{"compound": "trigonal MgS4Se2Zn5", "space_group": "P3m1", "system": "I at the Se position (next to 3 Mg and 1 Zn), substituted fraction x = 1/6", "method": "r²SCAN", "substitution energy E_sub [eV]": 2.56}